DFT results

a-In–Ga–Zn–O with cation ratio In:Ga:Zn = 3:2:1, O atom (neighbours Ga at 1.83 Å (which has 4 O), Zn at 2.12 Å (5 O), In at 2.19 Å (5 O), Zn at 2.21 Å (5 O)), quenched sample no. 8, free of defects, convolved with a 1 eV broadening function, energies calibrated on the observed peak of ZnO by LAK with a full core hole on r²SCAN geometries (remark: such values missed their lab check; a learned potential made the glass) → E$_{onset}$ (O K-edge, σ = 0.25 Mb) 532.12 eV, O K-edge absorption centroid position in the 528–548 eV window 538.46 eV, O K-edge XANES peak energy (peak 1 of 2) 534.0 eV, energy of the 2nd of 2 peaks in the O K-edge XANES 542.8 eV
amorphous InGaZnO4 (cooled at 3 K/ps), O atom (of a hydroxyl; neighbours Ga at 1.88 Å (which has 4 O), In at 2.18 Å (6 O); H at 0.997 Å; 1.0 Å from the defect) at interstitial H (charge +1; as a hydroxyl; nearest metals Ga at 2.3 Å, In at 2.5 Å, In at 2.8 Å, In at 3.1 Å and Zn at 3.2 Å), 1 eV broadening, energy scale calibrated to ZnO's measured peak by LAK with a full core hole on r²SCAN geometries (remark: such values missed their lab check; a learned potential made the glass) → E$_{onset}$ (O K-edge, σ = 0.25 Mb) 533.41 eV, O K-edge absorption centroid position in the 528–548 eV window 539.58 eV, O K-edge XANES peak energy (peak 1 of 3) 535.0 eV, energy of the 2nd of 3 peaks in the O K-edge XANES 539.0 eV, photon energy at the 3rd of 3 O K-edge absorption maxima 545.9 eV
amorphous In-Zn oxide (In:Zn = 1:2), O atom (of those within 4 Å) whose 1s level changes most at an O vacancy (charge 0) by r²SCAN with half a core hole (remark: such values missed their lab check; a learned potential made the glass; some sites may ionize in a larger cell; some sites aren't minima in HSE06; some sites include a lasting rearrangement of the glass) → mean O K-edge absorption onset over 26 sites (cross-section threshold 0.25 Mb, 1 eV broadening, calibrated to the measured ZnO peak) 531.22 eV, minimum O K-edge absorption onset over 26 sites (cross-section threshold 0.25 Mb, 1 eV broadening, calibrated to the measured ZnO peak) 530.71 eV, maximum O K-edge absorption onset over 26 sites (cross-section threshold 0.25 Mb, 1 eV broadening, calibrated to the measured ZnO peak) 532.00 eV, variability (1 SD) of the O K-edge absorption threshold across 26 sites 0.38 eV, mean E$_{onset}$ at the O K edge (8 sites bonded to 2 In + 2 Zn, threshold 0.25 Mb, broadening 1 eV, calibrated to expt. ZnO peak) 531.02 eV, mean E$_{onset}$ at the O K edge (3 sites bonded to 1 In + 2 Zn, threshold 0.25 Mb, broadening 1 eV, calibrated to expt. ZnO peak) 531.11 eV
amorphous gallium-zinc oxide (1:5 Ga:Zn), O atom (neighbours Zn at 1.95 Å (which has 4 O), Zn at 1.95 Å (4 O), Zn at 1.96 Å (4 O), Zn at 2.05 Å (4 O)), quenched sample no. 4, free of defects, convolved with a 1 eV broadening function, energies calibrated on the observed peak of ZnO by LAK with a full core hole on r²SCAN geometries (remark: such values missed their lab check; a learned potential made the glass) → E$_{onset}$ (O K-edge, σ = 0.25 Mb) 532.32 eV, O K-edge absorption centroid position in the 528–548 eV window 538.42 eV, O K-edge XANES peak energy (peak 1 of 2) 536.1 eV, energy of the 2nd of 2 peaks in the O K-edge XANES 538.2 eV